Computed values

compound & space group & system & method & remark & result \\
\hline
Rb$_{2}$KRhCl$_{6}$ (rubidium potassium rhodium chloride) & P$\bar{3}$m1 & (10$\bar{1}$0) surface plane, 12.1 Å film & HSE06 & - & average nearest-neighbor distance ⟨d$_{NN}$⟩ 2.608 Å; separation of the film's two opposite outermost atomic planes 10.15 Å; separation of the closest pair of atoms 2.353 Å \\
CdCl$_2$SSn & Cmcm & freestanding sheet, N = 2 layers & r²SCAN+rVV10 & - & average nearest-neighbor distance ⟨d$_{NN}$⟩ 2.628 Å; vertical height h between the lowest and highest atoms 11.45 Å; average layer spacing d$_{avg}$ 6.481 Å \\
Ti4NbGa3 & I4/mcm & (101) surface, 11.2 Å film & r2SCAN & - & average nearest-neighbor distance ⟨d$_{NN}$⟩ 2.632 Å; separation of the film's two opposite outermost atomic planes 9.959 Å; separation of the closest pair of atoms 2.494 Å \\
Fe$_3$Ni$_2$Pt & P4/mmm & (110) facet, 5.5 Å thick film & r2SCAN & - & average nearest-neighbor distance ⟨d$_{NN}$⟩ 2.472 Å; separation of the film's two opposite outermost atomic planes 4.002 Å; separation of the closest pair of atoms 2.360 Å \\
PtS$_6$Sn$_2$ & C2/m & freestanding sheet, N = 2 layers & r²SCAN+D3(BJ) & - & average nearest-neighbor distance ⟨d$_{NN}$⟩ 2.464 Å; vertical height h between the lowest and highest atoms 8.788 Å; average layer spacing d$_{avg}$ 5.797 Å \\
Al$_3$Dy & - & film with its surfaces parallel to the (111) planes, thickness of about 7 Å, with substitution of the outermost Dy by Li & PBEsol & - & average nearest-neighbor distance ⟨d$_{NN}$⟩ 2.856 Å; vertical height h between the lowest and highest atoms 4.769 Å; nearest-neighbour separation between a substitutional atom and the host film 2.937 Å \\
CaZrP2 & R3m & (11-20) surface, 9.4 Å film & r2SCAN & - & average nearest-neighbor distance ⟨d$_{NN}$⟩ 2.631 Å; separation of the film's two opposite outermost atomic planes 7.901 Å; separation of the closest pair of atoms 2.502 Å \\
Rh2Ga2Ge & P-3m1 & (10-10) surface, 7.2 Å film & r2SCAN & - & average nearest-neighbor distance ⟨d$_{NN}$⟩ 2.453 Å; separation of the film's two opposite outermost atomic planes 5.781 Å; separation of the closest pair of atoms 2.378 Å \\
BaCuSbSe$_3$ & P2$_1$/m & (010) facet, 8.2 Å thick film & HSE06 & - & average nearest-neighbor distance ⟨d$_{NN}$⟩ 2.604 Å; separation of the film's two opposite outermost atomic planes 6.874 Å; separation of the closest pair of atoms 2.357 Å \\
SnGe4Se2Te3 & R3m & (11-20) surface, 6.2 Å film & HSE06 & doubtful: the cell's symmetry or starting geometry may have kept it from a lower structure & average nearest-neighbor distance ⟨d$_{NN}$⟩ 2.603 Å; separation of the film's two opposite outermost atomic planes 4.215 Å; separation of the closest pair of atoms 2.315 Å \\
Al$_2$IrLa & Cmcm & (001) facet, 3.7 Å thick film & r2SCAN & - & average nearest-neighbor distance ⟨d$_{NN}$⟩ 2.570 Å; separation of the film's two opposite outermost atomic planes 2.568 Å; separation of the closest pair of atoms 2.511 Å \\
RuTa$_2$ & I4/mmm & (001) facet, 14.5 Å thick film & r2SCAN & - & average nearest-neighbor distance ⟨d$_{NN}$⟩ 2.712 Å; separation of the film's two opposite outermost atomic planes 12.70 Å; separation of the closest pair of atoms 2.661 Å \\